| Formula | Symmetry | System | Method | Remark | Substitutional energy [eV] |
|---|---|---|---|---|---|
| tetragonal Sr2PtPd3Ga4 | P-4m2 | Pb_Ga (site 1 of 3), substitution level 1/16 | HSE06 | - | 0.7 |
| tetragonal Nb6VPd | I4/mmm | Ta_V, substitution level 1/4 | mBEEF | doubtful: it includes the strain energy of another functional's geometry | -0.2 |